{"formula": "Bi₂Sb₂As₃P", "sg": "Cm, no. 8", "xc": "PBEsol", "energy of mixing from BiSbAs2 and BiSbP2 in the Pm structure [meV/atom]": 6.050}